Computed values

tetragonal Pb2CaNAs (space group P4/mmm) / RPA@r²SCAN / E_f: -0.05 eV atom⁻¹